Calculations on TaReS2Te2 (P3m1) with PBE+D3(BJ) yield a formation energy of -0.41 eV per atom.